Simulation summary

## orthorhombic Al2 P2 S1 Zn1 [Pmn2₁]
r²SCAN results
net magnetization: 0.00 μB per atom

## lead-zinc melilite (Pb₂ZnSi₂O₇)
r²SCAN results
net magnetization: 0.00 μB per atom